Computed values

When a Si dangling bond (backed by three N) with added Br near the interface of SiO2 on Si3N4 (z = 2.0 Å into amorphous Si3N4, with z = 0 at interface 1) is calculated with HISS (remark: one site in one model; shallow levels aren't counted; a lower structure may be missing), the stable charge across the gap of amorphous Si3N4 is 0.00 e.